Simulation summary

At the DFT (PBEsol) level, Li2BiIO6 (space group Fm-3m) (remark: doubtful: two programs disagree under PBEsol) shows a hole mass (harmonic mean over directions) of 0.571 m_e.

According to optB88-vdW, ordered Mg0.5Cd0.5S0.25Te0.75 (space group No. 8) has a hole mass (harmonic mean over directions) of 0.314 m_e.